| Crystal | Symmetry | Theory | Result |
|---|---|---|---|
| Yb2Cd(BO3)2 | C2/m | r²SCAN | electrons per atom (filled shells, B 2p) 1.1; band centre from the Fermi level (filled shells, B 2p) -8.68 eV; electrons per atom (filled shells, O 2p) 5.0; band centre from the Fermi level (filled shells, O 2p) -7.02 eV |
| orthorhombic YW4O12 | Fmmm | r2SCAN+U | electrons per atom (filled shells, Y 4d) 1.1; band centre from the Fermi level (filled shells, Y 4d) -5.86 eV; electrons per atom (filled shells, W 5d) 3.2; band centre from the Fermi level (filled shells, W 5d) -6.12 eV; electrons per atom (filled shells, O 2p) 4.9; band centre from the Fermi level (filled shells, O 2p) -5.34 eV |
| tetragonal BaLaFe2O6 | P4/mmm | r2SCAN+U | electrons per atom (filled shells, Ba 5p) 5.9; band centre from the Fermi level (filled shells, Ba 5p) -11.25 eV; electrons per atom (filled shells, La 5d) 1.1; band centre from the Fermi level (filled shells, La 5d) -3.42 eV; electrons per atom (filled shells, La 4f) 0.2; band centre from the Fermi level (filled shells, La 4f) -2.46 eV |
| tetragonal Na2SrNpF8 | I-4m2 | r2SCAN+U | electrons per atom (filled shells, Np 6d) 1.1; band centre from the valence band top (filled shells, Np 6d) -4.26 eV; electrons per atom (filled shells, Np 5f) 3.6; band centre from the valence band top (filled shells, Np 5f) -0.63 eV; electrons per atom (filled shells, F 2p) 5.6; band centre from the valence band top (filled shells, F 2p) -3.20 eV |
| rhombohedral Ti2GaC | R3m | r²SCAN | electrons per atom (filled shells, C 2p) 3.3; band centre from the Fermi level (filled shells, C 2p) -3.49 eV |
| C8H4ClN2OTl | P21/c | r2SCAN+rVV10 | electrons per atom (filled shells, Tl 6s) 1.9; band centre from the valence band top (filled shells, Tl 6s) -3.29 eV; electrons per atom (filled shells, Tl 6p) 0.6; band centre from the valence band top (filled shells, Tl 6p) -3.24 eV; electrons per atom (filled shells, C 2p) 2.6; band centre from the valence band top (filled shells, C 2p) -4.81 eV |
| monoclinic CuNiCoO4 | C2/m | r2SCAN+U | electrons per atom (filled shells, Cu 3d) 9.2; band centre from the Fermi level (filled shells, Cu 3d) -3.62 eV; electrons per atom (filled shells, Ni 3d) 8.1; band centre from the Fermi level (filled shells, Ni 3d) -3.69 eV; electrons per atom (filled shells, Co 3d) 7.1; band centre from the Fermi level (filled shells, Co 3d) -2.67 eV |
| Y2Hf4In3N3 | C2/c | r²SCAN | electrons per atom (filled shells, In 5p) 2.3; band centre from the Fermi level (filled shells, In 5p) -2.98 eV; electrons per atom (filled shells, N 2p) 4.0; band centre from the Fermi level (filled shells, N 2p) -5.30 eV |
| triclinic C11H12N4O3S | P-1 | r2SCAN+rVV10 | electrons per atom (filled shells, N 2p) 3.3; band centre from the valence band top (filled shells, N 2p) -5.93 eV; electrons per atom (filled shells, S 3p) 3.9; band centre from the valence band top (filled shells, S 3p) -3.72 eV |
| monoclinic La2MoO6 | P21/c | r²SCAN | electrons per atom (filled shells, La 5d) 1.1; band centre from the valence band top (filled shells, La 5d) -2.52 eV; electrons per atom (filled shells, La 4f) 0.2; band centre from the valence band top (filled shells, La 4f) -1.49 eV; electrons per atom (filled shells, Mo 4d) 3.3; band centre from the valence band top (filled shells, Mo 4d) -4.03 eV |
| orthorhombic C6H8MnN8O4 | Pnnm | r2SCAN+rVV10 | electrons per atom (filled shells, N 2p) 3.2; band centre from the valence band top (filled shells, N 2p) -5.85 eV; electrons per atom (filled shells, H 1s) 0.5; band centre from the valence band top (filled shells, H 1s) -8.50 eV |
| tetragonal RhPt7Bi2Sb2 | I4/mmm | r²SCAN | electrons per atom (filled shells, Bi 6p) 3.0; band centre from the Fermi level (filled shells, Bi 6p) -3.57 eV; electrons per atom (filled shells, Sb 5s) 1.7; band centre from the Fermi level (filled shells, Sb 5s) -10.04 eV; electrons per atom (filled shells, Sb 5p) 3.1; band centre from the Fermi level (filled shells, Sb 5p) -4.18 eV |
| Ti2Pt3Ga | P2/m | r²SCAN | electrons per atom (filled shells, Ga 4p) 2.4; band centre from the Fermi level (filled shells, Ga 4p) -4.66 eV |
| triclinic SrSbF7 | P-1 | r²SCAN | electrons per atom (filled shells, Sb 5s) 0.6; band centre from the valence band top (filled shells, Sb 5s) -7.90 eV; electrons per atom (filled shells, Sb 5p) 0.8; band centre from the valence band top (filled shells, Sb 5p) -4.80 eV; electrons per atom (filled shells, F 2p) 5.6; band centre from the valence band top (filled shells, F 2p) -2.39 eV |
| TlScGeBr6 | P312 | r2SCAN+rVV10 | electrons per atom (filled shells, Ge 4p) 1.6; electrons per atom (filled shells, Br 4p) 5.3; band centre from the valence band top (filled shells, Br 4p) -2.27 eV |
| orthorhombic SrAgAsO4 | Cmcm | r²SCAN | electrons per atom (filled shells, Ag 4d) 9.9; band centre from the valence band top (filled shells, Ag 4d) -1.74 eV; electrons per atom (filled shells, As 4s) 0.5; band centre from the valence band top (filled shells, As 4s) -8.81 eV; electrons per atom (filled shells, As 4p) 1.2; band centre from the valence band top (filled shells, As 4p) -5.36 eV |
| Ca2Pd4SnSb3 | P-4m2 | r²SCAN | electrons per atom (filled shells, Sb 5s) 1.6; band centre from the Fermi level (filled shells, Sb 5s) -9.85 eV; electrons per atom (filled shells, Sb 5p) 3.7; band centre from the Fermi level (filled shells, Sb 5p) -3.40 eV |
| KF4 | P4/mbm | r²SCAN | electrons per atom (filled shells, K 3p) 6.0; band centre from the valence band top (filled shells, K 3p) -9.91 eV; electrons per atom (filled shells, F 2p) 5.2; band centre from the valence band top (filled shells, F 2p) -2.20 eV |
| monoclinic C7H5NSSe | P21/c | r2SCAN+rVV10 | electrons per atom (filled shells, C 2p) 2.7; band centre from the valence band top (filled shells, C 2p) -5.37 eV; electrons per atom (filled shells, H 1s) 0.7; band centre from the valence band top (filled shells, H 1s) -6.67 eV; electrons per atom (filled shells, N 2p) 3.6; band centre from the valence band top (filled shells, N 2p) -7.32 eV |
| orthorhombic Tl2PO3 | Pbca | r²SCAN | electrons per atom (filled shells, O 2p) 5.0; band centre from the valence band top (filled shells, O 2p) -3.30 eV |
| monoclinic KHo(CO3)2 | C2/c | r²SCAN | electrons per atom (filled shells, K 3p) 6.0; band centre from the valence band top (filled shells, K 3p) -11.41 eV; electrons per atom (filled shells, Ho 5d) 1.2; band centre from the valence band top (filled shells, Ho 5d) -4.18 eV; electrons per atom (filled shells, C 2p) 1.4; band centre from the valence band top (filled shells, C 2p) -5.96 eV |
| tetragonal SrCuAgAs2 | P4/nmm | r²SCAN | electrons per atom (filled shells, As 4p) 4.1; band centre from the Fermi level (filled shells, As 4p) -3.21 eV |
| tetragonal Ba2Mg3InGe4 | P-4m2 | r²SCAN | electrons per atom (filled shells, Ba 5p) 6.0; band centre from the Fermi level (filled shells, Ba 5p) -14.00 eV; electrons per atom (filled shells, In 5s) 1.2; band centre from the Fermi level (filled shells, In 5s) -6.40 eV; electrons per atom (filled shells, In 5p) 2.2; band centre from the Fermi level (filled shells, In 5p) -4.17 eV |
| orthorhombic La4Ni2C5 | Pmm2 | r²SCAN | electrons per atom (filled shells, C 2p) 3.1; band centre from the Fermi level (filled shells, C 2p) -4.15 eV |